Simulation summary

[DFT-PBE] Hf1 Si1 Ta1 (No. 62), neutral Hf vacancy, 24-atom cell, from the pure elements (remark: doubtful: it includes the strain energy of another functional's geometry): defect formation energy = 4.81 eV
[DFT (LDA)] Ni1 P4 Si3 (No. 121), neutral interstitial Li atom, 32-atom cell, from the pure elements: defect formation energy = 0.29 eV
[DFT (r2SCAN)] In1 N4 Sc3 (No. 221), neutral N vacancy (next to 6 Sc), 32-atom cell, from the pure elements: defect formation energy = 4.51 eV
[DFT-PBEsol] Al1 As1 Ga2 P2 (No. 156), neutral As vacancy, 24-atom cell, from the pure elements: defect formation energy = 2.99 eV
[PBE+D3(BJ)] Cs1 H4 Rb3 (No. 221), neutral native H interstitial, 32-atom cell, from the pure elements (remark: doubtful: it includes the strain energy of another functional's geometry): defect formation energy = 1.11 eV
[DFT (r2SCAN)] FeSi-type RuSi, neutral Si antisite on the Ru site, 32-atom cell, Si-rich (remark: doubtful: it includes the strain energy of another functional's geometry): defect formation energy = 1.15 eV
[DFT-PBEsol] Ge1 O4 Sn1 (No. 13), neutral interstitial H atom, 24-atom cell, from the pure elements: defect formation energy = 1.13 eV
[DFT-PBEsol] CuPt-ordered Ga2PAs (R3m), neutral Cu interstitial, 28-atom cell, from the pure elements: defect formation energy = 1.96 eV
[DFT-PBEsol] Ge1 Mg1 S1 Se1 (No. 160), neutral S vacancy, 28-atom cell, from the pure elements (remark: doubtful: it includes the strain energy of another functional's geometry): defect formation energy = 2.83 eV
[PBE+D3] As2 Cd1 Si1 (No. 160), neutral Cd vacancy, 28-atom cell, from the pure elements: defect formation energy = 0.49 eV
[vdW-DF-C09] Ge1 O4 Si1 (No. 20), neutral Ge antisite on the Si site, 24-atom cell, from the pure elements (remark: doubtful: it includes the strain energy of another functional's geometry): defect formation energy = 3.40 eV
[DFT (LDA)] S1 Se1 Sn1 (No. 160), neutral S antisite on the Sn site (site 1 of 2), 24-atom cell, from the pure elements: defect formation energy = 1.96 eV
[PET-OMat-S (machine-learned potential)] Cu1 K1 O1 (No. 139), neutral native Cu interstitial, 36-atom cell, from the pure elements: defect formation energy = 2.02 eV
[PET-OMat-S (machine-learned potential)] Si4 Ta1 Ti3 (No. 47), neutral Ti antisite on the Si site (site 1 of 2), 32-atom cell, from the pure elements: defect formation energy = 0.26 eV
[MACE-MPA-0+D3(BJ) (machine-learned potential)] Mg1 O2 Zn1 (No. 160), neutral O vacancy (next to 3 Mg and 1 Zn), 28-atom cell, from the pure elements: defect formation energy = 6.04 eV
[DFT-PBEsol] As3 Ga2 In3 Sb2 (No. 8), neutral As antisite on the In site (next to 1 As and 3 Sb), 30-atom cell, from the pure elements: defect formation energy = 1.06 eV